Calculated properties

- GaAlAsSb in R3m, no. 160: optB86b-vdW (remark: doubtful: it includes the strain energy of another functional's geometry) energy of formation -0.2 eV/atom
- ZrSi<sub>2</sub>O<sub>6</sub> in P-31m, no. 162: PET-OMAD-S (machine-learned potential) volume 9 Å³/atom
- YZrSn in P4/nmm, no. 129: DFT (PBEsol) energy of formation -0.7 eV/atom
- LaMn<sub>2</sub>AlGaC in P4mm, no. 99: MS-PBEl calculated band gap 0.0 eV
- MgAg2GeS4 in I-4, on the lattice of MgAg2SnS4: r2SCAN meta-GGA calculated smallest direct gap 1.571 eV
- TiSn<sub>3</sub>Se<sub>8</sub> in P2/m, no. 10: r2SCAN meta-GGA density of states within about 0.4 eV of the Fermi level 0.248 states/eV per atom
- Al<sub>2</sub>C<sub>3</sub>N<sub>6</sub> in R-3c, no. 167: DFT (PBEsol) hole mass (harmonic mean over directions) 1.313 m_e, shear modulus (Hill average) 54.81 GPa, Young's modulus (Hill average) 140.2 GPa, elastic constant C11 138.5 GPa, elastic constant C12 45.68 GPa
- Au<sub>2</sub>AgZn in P4/mmm, no. 123, at 4 GPa: HSE06 hybrid DFT (remark: without LO-TO splitting) top optical phonon 179 cm-1
- MnMo2Al3 in Cmmm: r2SCAN meta-GGA (remark: not the ground state) energy of formation -0.1 eV/atom
- BiSb3Se4Te2 in Cm: r2SCAN+rVV10 (remark: without LO-TO splitting) top optical phonon 188 cm-1
- Si<sub>4</sub>GeSn<sub>3</sub> in Pmm2, no. 25: r2SCAN meta-GGA lowest optical phonon at the zone centre (negative if imaginary) 68.90 cm⁻¹
- ScHf<sub>2</sub>Pt<sub>3</sub> in P4/mmm, no. 123: AM05 density of states within about 0.2 eV of the Fermi level 0.800 states/eV per atom
- Rb<sub>3</sub>KSe<sub>2</sub> in P-4m2, no. 115: HSE06 hybrid DFT calculated smallest direct gap 2.743 eV, hole mass (harmonic mean over directions) 2.540 m_e
- YHfRuAg in P4mm, no. 99: vdW-DF2 energy of formation -0.4 eV/atom
- Cu<sub>2</sub>GeS<sub>2</sub>Te in Imm2, no. 44: HSE12s calculated band gap 1.1 eV
- MgLaZn<sub>2</sub>Cd in I-4m2, no. 119, on the lattice of MgLaZn2In: DFT (PBEsol) density of states within about 0.2 eV of the Fermi level 0.877 states/eV per atom, Drude plasma energy (mean over directions) 4.717 eV, Drude plasma energy (in the basal plane) 4.882 eV, Drude plasma energy (along c) 4.368 eV, resistivity times mean free path, ρλ (mean over directions) 10.84 10⁻¹⁶ Ω m², resistivity times mean free path, ρλ (in the basal plane) 9.871 10⁻¹⁶ Ω m²